First-principles data

magnesium hexafluorosilicate (MgSiF6) (R-3, no. 148), (01-12) surface plane; r²SCAN+rVV10; ionization energy: 10.14 eV
CuFe2HfC2O4F12 (C2/c), (100) surface; r²SCAN+rVV10; ionization energy: 8.32 eV
Rb2W2O3(O2)4·3H2O(0 1 -1) (P-1, no. 2); r2SCAN meta-GGA; ionization energy: 5.69 eV
AlLiN4W2(0001) (P-3m1, no. 164); r2SCAN meta-GGA; ionization energy: 1.81 eV
Bi5Mn7O18(1 0 1) (P-1, no. 2); r2SCAN meta-GGA; ionization energy: 5.26 eV
MgSiN2 (R-3m), (10-14) surface; r2SCAN meta-GGA; ionization energy: 4.79 eV
BiO6OsTi(1 1 0) (Pna21, no. 33); r2SCAN meta-GGA; ionization energy: 4.49 eV
AuCrS2(10-10) (P63/mmc, no. 194); r2SCAN meta-GGA; ionization energy: 5.83 eV